Calculated properties

| Formula | Symmetry | System | Theory | Remark | Vacuum work function [eV] | experiment |
|---|---|---|---|---|---|---|
| monoclinic Y₆SbTe₃S₂ | C2/m, no. 12 | (010) face, t_film = 18.5 Å | DFT-r2SCAN | - | 2.80 | - |
| monoclinic Pd₄PtTa₂ | C2/m, no. 12 | (100) face, t_film = 8.9 Å | r2SCAN+SOC | - | 4.49 | - |
| tetragonal Al₅Co₄Mn | P4/mmm, no. 123 | (110) face, t_film = 8.0 Å | DFT-r2SCAN | - | 4.85 | - |
| tetragonal InIr₂Zr | I4/mmm, no. 139 | (100) face, t_film = 6.4 Å | DFT (LDA) | - | 4.48 | - |
| orthorhombic PdPtMg₃ | Cmcm, no. 63 | (010) face, t_film = 15.9 Å | optPBE-vdW | - | 3.00 | - |
| Hf3Al2 | - | (100) film, about 11 Å thick | BEEF-vdW | - | 3.97 | - |
| ZnCoIr₂ | - | thin (100)-oriented layer, about 9 Å thick, with nickel in place of the outermost cobalt | DFT-r2SCAN | doubtful | 5.07 | - |
| C40 TiSi2 | P6222 | (0001) surface, 8.7 Å film | DFT-r2SCAN | - | 3.84 | TiSi2 (Fddd): work function = 3.95 eV |
| hexagonal ZnTi₆Te₂ | P6̄2m, no. 189 | (101̄0) face, t_film = 18.3 Å | DFT-PBEsol | - | 3.72 | - |
| orthorhombic Ag₂Au | Immm, no. 71 | (100) face, t_film = 10.0 Å | MS0 | - | 4.48 | - |
| tetragonal Al₃CoRu₂ | P4/mmm, no. 123 | (101) face, t_film = 5.6 Å | DFT-HSE06 | doubtful: the cells may be in different spin or electronic states, so their differences needn't come from the stated change | 4.15 | - |
| monoclinic In₃Pt₂Y₂ | C2/m, no. 12 | (001) face, t_film = 20.3 Å | DFT-HSE06 | - | 3.99 | - |
| GeSbTe₃ | - | 2D sheet | DFT-r2SCAN | - | 5.01 | - |
| rhombohedral Pd₄Mo | R3̄m, no. 166 | (101̄1) face, t_film = 4.7 Å | r2SCAN+D3(BJ)-ATM | - | 4.81 | - |
| tetragonal SnSr₂Sb₂ | P4/mbm, no. 127 | (100) face, t_film = 4.1 Å | HSEsol+SOC | - | 3.83 | - |
| Nb8Rh | I4/mmm | (110) surface, 13.7 Å film | r2SCAN+rVV10 | - | 4.68 | - |
| SnAuPdSb | - | thin (112̄0)-oriented layer, about 8 Å thick, with indium in place of the outermost tin | optPBE-vdW | - | 4.63 | - |
| tetragonal Cu₄CaP₂ | P4₂/mnm, no. 136 | (001) face, t_film = 9.4 Å | DFT-r2SCAN | - | 4.14 | - |
| RuCrNbTa | - | thin (110)-oriented layer, about 11 Å thick, with vanadium in place of the outermost chromium | DFT-r2SCAN | doubtful | 4.61 | - |
| tetragonal IrFe₂Zr₃ | P4/mmm, no. 123 | (110) face, t_film = 6.8 Å | DFT-PBEsol | - | 4.16 | - |
| trigonal La₃As₂S | P3̄m1, no. 164 | (112̄0) face, t_film = 12.8 Å | r2SCAN+SOC | - | 2.73 | - |
| Cu3Au-type Cu₃Pt | - | (311) face, t_film = 6.6 Å | vdW-DF3-opt2 | - | 5.13 | - |
| SrMn2C2 | I4/mmm | (100) surface, 5.3 Å film | DFT-r2SCAN | doubtful | 3.72 | - |
| tetragonal Zn₄Pt₅W | P4/mmm, no. 123 | (101) face, t_film = 11.0 Å | DFT-HSE06 | - | 4.57 | - |
| cubic RhLaBa₂O₆ | Fm3̄m, no. 225 | (110) face, t_film = 9.0 Å | r2SCAN+D3(BJ) | - | 4.09 | - |
| monoclinic AuBaO₂ | C2/m, no. 12 | (110) face, t_film = 14.7 Å | r2SCAN+D3(BJ)-ATM | - | 5.37 | - |
| Cu5Zn2Al | I4/mmm | (100) surface, 5.6 Å film | HSE12s | - | 4.32 | - |
| orthorhombic Pt₂TaSi₃ | Pmc2₁, no. 26 | (110) face, t_film = 10.0 Å | DFT-r2SCAN | - | 4.90 | - |
| PdAuIn4 | P4/mmm | (101) surface, 11.1 Å film | vdW-DF3-opt2 | - | 4.27 | - |
| orthorhombic SnWS₄ | Pmmn, no. 59 | 2D sheet, 4L | r2SCAN+rVV10 | - | 6.08 | - |
| tetragonal TaZr₄N₄ | I4/m, no. 87 | (001) face, t_film = 6.9 Å | DFT-r2SCAN | - | 3.01 | - |
| orthorhombic Ga₅AgCa₆ | Cmmm, no. 65 | (010) face, t_film = 15.3 Å | DFT-r2SCAN | - | 3.19 | - |